First-principles data

SrCaSn$_2$O$_6$ (space group I-42m, tetragonal) | GGA-PBE (remark: doubtful: it includes the strain energy of another functional's geometry) | heat of formation -2.0 eV atom⁻¹